Computed values

Nb4Pt in I4/m
functional: PBEsol
C33: 297.6 GPa
C44: 71.31 GPa
highest phonon frequency at q = 0 for the cell used in the calculation: 257.4 cm⁻¹
Hill-averaged Poisson ratio: 0.337
polycrystalline longitudinal elastic wave velocity vl: 5.290 km/s
polycrystalline shear wave velocity: 2.621 km/s

MgMoN2 in P63/mmc
functional: PBEsol
C33: 535.9 GPa
C44: 179.7 GPa
Hill-averaged Poisson ratio: 0.199
polycrystalline longitudinal elastic wave velocity vl: 9.053 km/s
polycrystalline shear wave velocity: 5.550 km/s
Debye temperature ΘD from the average sound velocity: 859.5 K

MgZn2WN4 in I-42m
functional: PBEsol
C33: 189.7 GPa
C44: 81.29 GPa
Hill-averaged Poisson ratio: 0.315
polycrystalline longitudinal elastic wave velocity vl: 5.913 km/s
polycrystalline shear wave velocity: 3.075 km/s
Debye temperature ΘD from the average sound velocity: 444.1 K

As2HgK2Na2 in R-3m, rhombohedral
functional: LDA
C33: 59.44 GPa
C44: 1.18 GPa
Hill-averaged Poisson ratio: 0.388
polycrystalline longitudinal elastic wave velocity vl: 2.818 km/s
polycrystalline shear wave velocity: 1.206 km/s
Debye temperature ΘD from the average sound velocity: 129.6 K

TiV5W2 in I4/mmm, tetragonal
functional: PBEsol
C33: 322.8 GPa
C44: 43.87 GPa
Hill-averaged Poisson ratio: 0.379
polycrystalline longitudinal elastic wave velocity vl: 5.406 km/s
polycrystalline shear wave velocity: 2.390 km/s
Debye temperature ΘD from the average sound velocity: 333.4 K

InLa2OSc in P4/mmm, tetragonal
functional: PBEsol
C33: 134.2 GPa
C44: 50.08 GPa
Hill-averaged Poisson ratio: 0.295
polycrystalline longitudinal elastic wave velocity vl: 4.386 km/s
polycrystalline shear wave velocity: 2.365 km/s
Debye temperature ΘD from the average sound velocity: 277.3 K

Ni2TiWZn2 in P-3m1, trigonal
functional: HSE06
C33: 396.7 GPa
C44: 54.33 GPa
Hill-averaged Poisson ratio: 0.297
polycrystalline longitudinal elastic wave velocity vl: 5.378 km/s
polycrystalline shear wave velocity: 2.891 km/s
Debye temperature ΘD from the average sound velocity: 408.1 K

AlCu2Sc3 in P4/mmm, tetragonal
functional: PBEsol
C33: 123.0 GPa
C44: 66.33 GPa
orientationally averaged unscreened plasma frequency: 3.817 eV
ab-plane unscreened plasma frequency: 4.103 eV
intraband plasma energy for polarisation parallel to the c axis: 3.169 eV
mean ρ0 × λ over crystal directions: 13.58 10⁻¹⁶ Ω m²

AgHf2V3 in R-3m, rhombohedral
functional: PBEsol
C33: 295.0 GPa
C44: 78.39 GPa
orientationally averaged unscreened plasma frequency: 3.507 eV
ab-plane unscreened plasma frequency: 3.662 eV
intraband plasma energy for polarisation parallel to the c axis: 3.174 eV
mean ρ0 × λ over crystal directions: 11.30 10⁻¹⁶ Ω m²

VW3 in P4/mmm, tetragonal
functional: r2SCAN
C33: 496.9 GPa
C44: 118.2 GPa
Hill-averaged Poisson ratio: 0.307
polycrystalline longitudinal elastic wave velocity vl: 5.324 km/s
polycrystalline shear wave velocity: 2.809 km/s
Debye temperature ΘD from the average sound velocity: 376.8 K

CuTa2V3 in R-3m, rhombohedral
functional: HSE06
C33: 385.4 GPa
C44: 84.24 GPa
Hill-averaged Poisson ratio: 0.322
polycrystalline longitudinal elastic wave velocity vl: 5.391 km/s
polycrystalline shear wave velocity: 2.762 km/s
Debye temperature ΘD from the average sound velocity: 377.6 K

InMg3Pd2 in P4/mmm, tetragonal
functional: PBEsol
C33: 65.90 GPa
C44: 38.41 GPa
orientationally averaged unscreened plasma frequency: 6.926 eV
ab-plane unscreened plasma frequency: 6.855 eV
intraband plasma energy for polarisation parallel to the c axis: 7.067 eV
mean ρ0 × λ over crystal directions: 10.79 10⁻¹⁶ Ω m²